DFT results

rev-vdW-DF2 gives cyclo[CH(SiI)CHCHCHCH] adsorbed on Ni/Si-terminated NiSi(010) (axes b < a < c) a shortest bond from adsorbate Si to surface Si of 2.33 Å, a shortest bond from adsorbate Si to surface Ni of 2.33 Å, a shortest bond from adsorbate C to surface Si of 1.93 Å, a shortest bond from adsorbate C to surface Ni of 2.15 Å, a I-Si bond length within the adsorbate of 2.53 Å and a Si-C bond length within the adsorbate of 1.97 Å.